{"compound": "Ca₄LaYN₄", "space_group": "P2/m, no. 10", "method": "DFT-HSE06", "ΔHf [eV/atom]": -1.04}
{"compound": "Pb₃GeSi₁₀", "space_group": "R3m, no. 160", "method": "MACE-MPA-0 (machine-learned potential)", "ΔHf [eV/atom]": 0.24}
{"compound": "Ca2HgNSb", "space_group": "P4/mmm", "method": "DFT-PBEsol", "ΔHf [eV/atom]": -0.67}
{"compound": "Ta₂VAlN₂", "space_group": "P4/nmm, no. 129", "method": "PET-MAD-S 1.6 (machine-learned potential)", "ΔHf [eV/atom]": -0.83}
{"compound": "stannite Cu₂ZnSiTe₄", "method": "DFT (LDA)", "ΔHf [eV/atom]": -0.13}
{"compound": "CaNiZnAl₂", "space_group": "I4mm, no. 107", "method": "DFT-r2SCAN", "ΔHf [eV/atom]": -0.37}
{"compound": "Cd₂YSi₂", "space_group": "I4/mmm, no. 139", "method": "DFT-r2SCAN", "ΔHf [eV/atom]": -0.20}
{"compound": "MoAu₃", "space_group": "Pmmn, no. 59", "method": "r2SCAN-L", "remark": "doubtful: it includes the strain energy of another functional's geometry", "ΔHf [eV/atom]": 0.38}
{"compound": "NiPtF₆", "space_group": "R3̄, no. 148", "method": "DFT-r2SCAN", "ΔHf [eV/atom]": -1.83}
{"compound": "Ag₂HPS₄", "space_group": "P1, no. 1", "method": "DFT-r2SCAN", "ΔHf [eV/atom]": -0.26}
{"compound": "Ge3Pb2C3", "space_group": "Fmm2", "method": "MACE-MPA-0 (machine-learned potential)", "ΔHf [eV/atom]": 0.84}
{"compound": "Ga₃AlAs₂P₂", "space_group": "Cmm2, no. 35", "method": "MS1", "ΔHf [eV/atom]": -0.46}
{"compound": "Al5P3As2", "space_group": "I-4m2", "method": "PET-OMat-S (machine-learned potential)", "ΔHf [eV/atom]": -0.56}
{"compound": "Lu₂PtAl", "space_group": "Amm2, no. 38", "method": "AM05", "remark": "doubtful: it includes the strain energy of another functional's geometry", "ΔHf [eV/atom]": -0.76}
{"compound": "Sc₃Se₂P₂", "space_group": "C2/m, no. 12", "method": "optB88-vdW", "remark": "doubtful: it includes the strain energy of another functional's geometry", "ΔHf [eV/atom]": -1.45}
{"compound": "NaScS2O8", "space_group": "P-3m1", "method": "DFT-PBEsol", "ΔHf [eV/atom]": -2.10}